First-principles data

Task: estimate the DFT (PBEsol) result for CuTlI4 (I-4).
Answer: CBM effective mass 0.20 m0

Task: estimate the DFT (PBEsol) result for CaZn5O6 (P31m).
Answer: CBM effective mass 0.21 m0

Q: What does TPSS give for SrMgNH (R3m)?
A: The CBM effective mass is 0.49 m0.

Task: estimate the DFT-LDA result for Cs2Cd2OSe2 (C2/m).
Answer: CBM effective mass 0.20 m0

Q: What does r2SCAN meta-GGA give for Sr2La2Ag2Se3S3 (Cm)?
A: The CBM effective mass is 0.47 m0.

Q: What does AM05 give for Sr2IBr3 (P-4m2)?
A: The CBM effective mass is 0.30 m0.

Q: What does r2SCAN meta-GGA give for LaGaSe2 (P21/m)?
A: The CBM effective mass is 0.54 m0.

Q: What does r2SCAN meta-GGA give for AuIrSe2 (R-3m)?
A: The CBM effective mass is 0.30 m0.

Task: estimate the r²SCAN+D3(BJ)-ATM result for TlSeO3F (P21/m).
Answer: CBM effective mass 0.60 m0

Q: What does DFT-LDA give for Sr4TeSe3 (R-3m)?
A: The CBM effective mass is 0.35 m0.

Task: estimate the r2SCAN meta-GGA result for Sr2TaNO3 (Cmcm) (remark: doubtful).
Answer: CBM effective mass 0.31 m0

Task: estimate the GAM result for YInSe3 (Pnma).
Answer: CBM effective mass 0.31 m0

Q: What does r2SCAN meta-GGA give for LaTlO3 (P63/mmc)?
A: The CBM effective mass is 0.38 m0.

Q: What does r2SCAN meta-GGA give for Li2AlBS4 (I-4)?
A: The CBM effective mass is 0.44 m0.

Q: What does r²SCAN+rVV10 give for MgCa2F6 (P-31m)?
A: The CBM effective mass is 0.57 m0.

Task: estimate the DFT (PBEsol) result for Cs4SeTe (P4/mmm).
Answer: CBM effective mass 0.32 m0

Task: estimate the DFT (PBEsol) result for Ba2SrZr3O9 (P63/mmc).
Answer: CBM effective mass 0.57 m0

Q: What does DFT (PBEsol) give for NaMgTeI (P3m1)?
A: The CBM effective mass is 0.19 m0.

Q: What does HSE06 hybrid DFT give for Y4S5Te (C2/m) (remark: doubtful)?
A: The CBM effective mass is 0.35 m0.

Q: What does r2SCAN meta-GGA give for La2S2Se (Immm)?
A: The CBM effective mass is 0.74 m0.

Task: estimate the r2SCAN meta-GGA result for BaSr3O3 (R3m).
Answer: CBM effective mass 0.38 m0

Q: What does r²SCAN+D3(BJ) give for Sc3SbSe2Te4 (R3m)?
A: The CBM effective mass is 0.81 m0.

Q: What does DFT (PBEsol) give for CsMgBeI5 (P1)?
A: The CBM effective mass is 0.32 m0.

Task: estimate the HSE06 hybrid DFT result for AgSc4AlSe8 (P-42m).
Answer: CBM effective mass 1.81 m0